Simulation summary

## Cd4CsAs3 (space group R-3m)
r²SCAN+rVV10 results
Cd 4d PDOS at E_F (states/eV/Cd atom): 0.001
As 4s PDOS at E_F (states/eV/As atom): 0.00
As 4p PDOS at E_F (states/eV/As atom): 0.030